DFT results

Q: What does transition-state theory on ωB97M-V//r2SCAN+rVV10 give for Si2H6 adsorbed on chlorine-passivated Si0.5Ge0.5(100)-(2×1) surface with a single Cl on every dimer atom (1.22 nm² of surface per supercell) (remark: not checked against measurements; a lower, reacted state exists; one random arrangement of the alloy)?
A: The log10 of the rate coefficient for molecular desorption in s⁻¹ at 150 °C is 12.7.

Q: What does scalar-relativistic r2SCAN give for a free pair of neutral strontium and mercury atoms (most stable electronic state found)?
A: The energy of the HOMO with the atoms 0.8 Å apart is -3.66 eV, the energy of the HOMO with the atoms 0.9 Å apart is -3.51 eV, the energy of the HOMO with the atoms 1 Å apart is -3.49 eV, the energy of the HOMO with the atoms 1.1 Å apart is -3.48 eV, the energy of the HOMO with the atoms 1.2 Å apart is -3.44 eV and the energy of the HOMO with the atoms 1.3 Å apart is -3.34 eV.

Q: What does HSE06 on r2SCAN geometries give for a Ga atom (bonded to 4 O at 1.83 to 1.88 Å) in low-density amorphous InGaZnO4 (5.53 g/cm³) (pristine, quenched model 4) (remark: such values missed their lab check; a learned potential made the glass)?
A: The ⁷¹Ga C_Q is 10.3 MHz.

Q: What does r2SCAN+rVV10 give for a free-standing (01-12) film of 8 cation layers cut from α (corundum, R-3c) Ga2O3 (indexed on a 5.0 × 5.0 × 13.4 Å cell, with 1 HF taken up on each face per 27 Å² cell) (remark: not checked against measurements)?
A: The mean F–cation distance for F atoms bonded to 1 cation at the surface is 1.82 Å, the mean Bader charge on surface fluorine atoms coordinated to 1 cation is -0.76 e, the mean bond length of surface oxygen with 3 cation neighbours is 1.93 Å, the average net atomic charge (Bader) of surface oxygen with 3 cation neighbors is -1.27 e, the mean bond length of surface oxygen with 4 cation neighbours is 2.01 Å and the average net atomic charge (Bader) of surface oxygen with 4 cation neighbors is -1.30 e.

Q: What does scalar-relativistic r2SCAN give for a free pair of neutral neon and rhenium atoms (lowest-lying state found, unrestricted orbitals)?
A: The N_α − N_β at R = 2 Å is 5, the N_α − N_β at R = 2.2 Å is 5, the N_α − N_β at R = 2.4 Å is 5, the N_α − N_β at R = 2.6 Å is 5, the N_α − N_β at R = 2.8 Å is 5 and the N_α − N_β at R = 3 Å is 5.

Task: estimate the RPBE result for one adsorbed O atom on an Pd(111) substrate (remark: not checked against measurements; the slab's magnetism may be an artefact).
Answer: E_ad, free-atom reference (negative for exothermic adsorption) -3.968 eV

Q: What does PBEsol ΔSCF on r2SCAN+rVV10 geometries give for a surface Al atom (bonded to 5 O; 3.2 Å below the surface's top heavy atom; one of 3 alike) of amorphous Al2O3 surface at a coverage of 7.2 OH per nm² (remark: one small patch, and a learned potential made the glass; the surface is metastable, as it has a lower form)?
A: The Al 2p3/2 relative binding energy (substrate line set to zero) is 0.64 eV.

Task: estimate the DFT-r2SCAN result for a Si dangling bond (backed by two O and one Si) near the interface of SiO2 on Si0.75Ge0.25(110) strained to Si (1.4 Å into the amorphous SiO2 from interface 1, total charge 0, reaction: Si• + NH3 → Si-NH2 + H) (remark: one path at one site in one model; the released atom ends up bonded, not free; an end point may not be fully relaxed; not checked against measurements).
Answer: ΔE_IS vs. DB⁰ + NH3(g) 0.22 eV